## Ge2 K1 O9 V3 (space group P63/mmc)
r2SCAN+U results
rms displacement at 298 K (K, c): 0.100 Å
rms displacement at 298 K (K, perpendicular to c): 0.187 Å
rms displacement at 298 K (Ge, c): 0.060 Å
rms displacement at 298 K (Ge, perpendicular to c): 0.067 Å
rms displacement at 298 K (V, c): 0.089 Å
rms displacement at 298 K (V, perpendicular to c): 0.062 Å

## Hg1 S4 Zn3 (space group Pmn21)
r2SCAN meta-GGA results
rms displacement at 298 K (S, a): 0.098 Å
rms displacement at 298 K (S, b): 0.099 Å
rms displacement at 298 K (S, c): 0.097 Å

## 3R-NbSe2 (space group R3m)
r2SCAN+rVV10 results
rms displacement at 298 K (Nb, c): 0.088 Å
rms displacement at 298 K (Nb, perpendicular to c): 0.071 Å
rms displacement at 298 K (Se, c): 0.083 Å
rms displacement at 298 K (Se, perpendicular to c): 0.084 Å

## Cl2 O3 Si1 Sr2 (space group I4/m)
r2SCAN meta-GGA results
rms displacement at 298 K (Cl, c): 0.186 Å
rms displacement at 298 K (Cl, perpendicular to c): 0.135 Å

## Be1 S2 Zn1 (space group P3m1)
r2SCAN meta-GGA results
rms displacement at 298 K (Zn, c): 0.089 Å
rms displacement at 298 K (Zn, perpendicular to c): 0.096 Å
rms displacement at 298 K (Be, c): 0.091 Å
rms displacement at 298 K (Be, perpendicular to c): 0.096 Å
rms displacement at 298 K (S, c): 0.077 Å
rms displacement at 298 K (S, perpendicular to c): 0.082 Å

## Ba1 Cu1 Er1 S3 (space group Cmcm)
r2SCAN meta-GGA results
rms displacement at 298 K (Cu, a): 0.120 Å
rms displacement at 298 K (Cu, b): 0.111 Å
rms displacement at 298 K (Cu, c): 0.103 Å
rms displacement at 298 K (S, a): 0.084 Å
rms displacement at 298 K (S, b): 0.090 Å
rms displacement at 298 K (S, c): 0.089 Å

## As1 Au1 Se1 (space group Pca21)
r2SCAN+rVV10 results
rms displacement at 298 K (Au, a): 0.156 Å
rms displacement at 298 K (Au, b): 0.084 Å
rms displacement at 298 K (Au, c): 0.083 Å
rms displacement at 298 K (As, a): 0.131 Å
rms displacement at 298 K (As, b): 0.094 Å
rms displacement at 298 K (As, c): 0.099 Å

## Cr4 Fe1 Mg1 O8 (space group Cm)
r2SCAN+U results
rms displacement at 298 K (Mg, a): 0.068 Å
rms displacement at 298 K (Mg, b): 0.070 Å
rms displacement at 298 K (Mg, c): 0.069 Å
rms displacement at 298 K (Fe, a): 0.071 Å
rms displacement at 298 K (Fe, b): 0.087 Å
rms displacement at 298 K (Fe, c): 0.083 Å

## Mg1 Se2 Zn1 (space group I-42d)
r2SCAN+rVV10 results
rms displacement at 298 K (Mg, c): 0.120 Å
rms displacement at 298 K (Mg, perpendicular to c): 0.118 Å
rms displacement at 298 K (Zn, c): 0.116 Å
rms displacement at 298 K (Zn, perpendicular to c): 0.119 Å
rms displacement at 298 K (Se, c): 0.106 Å
rms displacement at 298 K (Se, perpendicular to c): 0.105 Å

## Gd3MnGaS7 (space group P63)
r2SCAN meta-GGA results
rms displacement at 298 K (S, c): 0.089 Å
rms displacement at 298 K (S, perpendicular to c): 0.090 Å

## Ag1 Ba1 Te3 Y1 (space group Cmcm)
r2SCAN+rVV10 results
rms displacement at 298 K (Ag, a): 0.144 Å
rms displacement at 298 K (Ag, b): 0.137 Å
rms displacement at 298 K (Ag, c): 0.135 Å
rms displacement at 298 K (Ba, a): 0.101 Å
rms displacement at 298 K (Ba, b): 0.122 Å
rms displacement at 298 K (Ba, c): 0.141 Å

## epsilon-Ni3N
r2SCAN meta-GGA results
rms displacement at 298 K (Ni, c): 0.073 Å
rms displacement at 298 K (Ni, perpendicular to c): 0.074 Å
rms displacement at 298 K (N, c): 0.069 Å
rms displacement at 298 K (N, perpendicular to c): 0.070 Å

## Cs1 Fe2 S3 (space group Cmcm)
r2SCAN+rVV10 results
rms displacement at 298 K (Cs, a): 0.141 Å
rms displacement at 298 K (Cs, b): 0.154 Å
rms displacement at 298 K (Cs, c): 0.138 Å
rms displacement at 298 K (Fe, a): 0.112 Å
rms displacement at 298 K (Fe, b): 0.138 Å
rms displacement at 298 K (Fe, c): 0.089 Å

## CsCoScSe3 (space group Cmcm)
r2SCAN+rVV10 results
rms displacement at 298 K (Cs, a): 0.127 Å
rms displacement at 298 K (Cs, b): 0.127 Å
rms displacement at 298 K (Cs, c): 0.165 Å
rms displacement at 298 K (Co, a): 0.101 Å
rms displacement at 298 K (Co, b): 0.123 Å
rms displacement at 298 K (Co, c): 0.102 Å

## Al1 In1 Mg1 Se4 (space group I-4)
r2SCAN+rVV10 results
rms displacement at 298 K (Se, c): 0.117 Å
rms displacement at 298 K (Se, perpendicular to c): 0.116 Å

## LiSr3TaO6 (space group R-3c)
r2SCAN meta-GGA results
rms displacement at 298 K (Li, c): 0.139 Å
rms displacement at 298 K (Li, perpendicular to c): 0.267 Å
rms displacement at 298 K (Sr, c): 0.080 Å
rms displacement at 298 K (Sr, perpendicular to c): 0.081 Å
rms displacement at 298 K (Ta, c): 0.068 Å
rms displacement at 298 K (Ta, perpendicular to c): 0.065 Å

## Gd2 O5 Ti1 (space group P21/c)
r2SCAN meta-GGA results
rms displacement at 298 K (Gd, a): 0.073 Å
rms displacement at 298 K (Gd, b): 0.066 Å
rms displacement at 298 K (Gd, c): 0.076 Å
rms displacement at 298 K (Ti, a): 0.073 Å
rms displacement at 298 K (Ti, b): 0.060 Å
rms displacement at 298 K (Ti, c): 0.078 Å

## Cl1 Lu1 Mo1 O4 (space group P-1)
r2SCAN meta-GGA results
rms displacement at 298 K (Lu, a): 0.079 Å
rms displacement at 298 K (Lu, b): 0.080 Å
rms displacement at 298 K (Lu, c): 0.088 Å
rms displacement at 298 K (Mo, a): 0.082 Å
rms displacement at 298 K (Mo, b): 0.073 Å
rms displacement at 298 K (Mo, c): 0.083 Å

## Co1 S3 Sb1 (space group Pnma)
r2SCAN meta-GGA results
rms displacement at 298 K (S, a): 0.096 Å
rms displacement at 298 K (S, b): 0.082 Å
rms displacement at 298 K (S, c): 0.091 Å

## La2O3 (space group R-3c)
r2SCAN meta-GGA results
rms displacement at 298 K (La, c): 0.084 Å
rms displacement at 298 K (La, perpendicular to c): 0.075 Å
rms displacement at 298 K (O, c): 0.107 Å
rms displacement at 298 K (O, perpendicular to c): 0.095 Å

## O8 S2 Sr1 Zn1 (space group R-3)
r2SCAN meta-GGA results
rms displacement at 298 K (Sr, c): 0.117 Å
rms displacement at 298 K (Sr, perpendicular to c): 0.100 Å
rms displacement at 298 K (Zn, c): 0.093 Å
rms displacement at 298 K (Zn, perpendicular to c): 0.089 Å
rms displacement at 298 K (S, c): 0.084 Å
rms displacement at 298 K (S, perpendicular to c): 0.074 Å

## O3 Ti1 Tl2 (space group Pnma)
r2SCAN meta-GGA results
rms displacement at 298 K (Tl, a): 0.135 Å
rms displacement at 298 K (Tl, b): 0.140 Å
rms displacement at 298 K (Tl, c): 0.141 Å
rms displacement at 298 K (Ti, a): 0.090 Å
rms displacement at 298 K (Ti, b): 0.088 Å
rms displacement at 298 K (Ti, c): 0.106 Å

## B1 Ru1 (space group Immm)
r2SCAN meta-GGA results
rms displacement at 298 K (Ru, a): 0.052 Å
rms displacement at 298 K (Ru, b): 0.048 Å
rms displacement at 298 K (Ru, c): 0.045 Å
rms displacement at 298 K (B, a): 0.073 Å
rms displacement at 298 K (B, b): 0.061 Å
rms displacement at 298 K (B, c): 0.065 Å

## Hf1 O5 Y2 (space group Pnma)
r2SCAN meta-GGA results
rms displacement at 298 K (Y, a): 0.091 Å
rms displacement at 298 K (Y, b): 0.070 Å
rms displacement at 298 K (Y, c): 0.080 Å
rms displacement at 298 K (Hf, a): 0.063 Å
rms displacement at 298 K (Hf, b): 0.053 Å
rms displacement at 298 K (Hf, c): 0.062 Å